With r²SCAN, we obtain for Cu self-diffusion along the Σ13 (320)[001] symmetric tilt grain boundary in fcc Cu (remark: this method missed its lab check) an E_f(V_Cu) of 0.24 eV and a Cu self-interstitial atom formation energy of 0.29 eV.
With r²SCAN-D4//ωB97X-D3(BJ), we obtain for the gas-phase reaction e + SnBrI → SnBr + I⁺ + 2e (remark: not checked against measurements) an Eth (thermochemical, 0 K) of 13.11 eV.
Calculations on Si on Ga's site next to a vacancy of Zn in InGaZnO4 [P2/m] (with its cations ordered, in its lowest form at each charge) with HSE06 (remark: not checked against measurements) yield a hydrostatic strain-induced shift in formation energy for charge state q = -1 at ΔV/V = -1.5%, with EF at the valence band maximum of -69 meV, a hydrostatic strain-induced shift in formation energy for charge state q = -1 at ΔV/V = +1.5%, with EF at the valence band maximum of 42 meV, a ΔE_form (-2% biaxial strain, (001) plane, q = -1, EF at VBM) of -78 meV, a ΔE_form (+2% biaxial strain, (001) plane, q = -1, EF at VBM) of -20 meV, a formation energy change ΔE_form at the VBM for defect charge -1 (uniaxial stress ∥ [100], -1% strain) of 16 meV and a formation energy change ΔE_form at the VBM for defect charge -1 (uniaxial stress ∥ [100], +1% strain) of -21 meV.
Calculations on the reaction 2 Rh(CH2CHCH2)(CO)2(g) + 9 AlH(CH3)2(g) → Rh2Al9(s) + 3 C2H2(g) + 4 CO(g) + 2 H2(g) + 9 CH3(g) + 9 CH4(g) with RPBE//rev-vdW-DF2 (remark: this method missed its lab check, putting depositions too far uphill) yield a ΔE_rxn (electronic) of 8.65 eV, a ΔrG at 200 °C, pi = 1 bar for every gas of -0.18 eV, a ΔrG at 300 °C, pi = 1 bar for every gas of -1.89 eV and a ΔrG at 400 °C, pi = 1 bar for every gas of -3.57 eV.